First-principles data

alpha-Al2O3, complex of oxygen-site fluorine and aluminum-site zinc, charge +1, spin 1/2, about C1 symmetry, nucleus: O with 3 Al at 1.91 to 2.00 Å, with the most spin by HSE => p-projected spin magnetization within the atom's PAW sphere 0.586 electrons
monoclinic HfO2 (space group P21/c), S on O's site next to Sr on Hf's site, charge +1, spin 1/2, on the O site with 3 Hf at a mean 2.08 Å, about C1 symmetry, nucleus: O with 4 Hf at 2.12 to 2.28 Å, 2.8 Å from the atom with the most spin by HSE (remark: this charge is never the stable one) => p-projected spin magnetization within the atom's PAW sphere 0.009 electrons
low quartz (SiO2), complex of oxygen-site sulfur and silicon-site zirconium, charge +3, spin 1/2, about C1 symmetry, nucleus: O with 2 Si at 1.59 to 1.64 Å, 3.01 Å from the atom with the most spin by HSE => p-projected spin magnetization within the atom's PAW sphere 0.007 electrons
beta-Ga2O3 (space group No. 12), gallium-site manganese, charge -1, spin 5/2, on the Ga site with 6 O at a mean 2.00 Å, about Cs symmetry, nucleus: O with 2 Ga at 1.80 to 1.89 Å and 1 Mn at 2.09 Å, 2.09 Å from the atom with the most spin, mean of 2 alike by HSE => p-projected spin magnetization within the atom's PAW sphere 0.027 electrons